DFT results

crystal; symmetry; system; theory; calculated energy gap [eV]; expt.
TiMo3N4; P-6m2; biaxially strained by +3% in the (11-20) plane, cell otherwise fixed; PBE; 0.00; -
BC2N; Pmm2; -; r2SCAN; 1.97; BC2N (phase not stated): band gap = 2.0 eV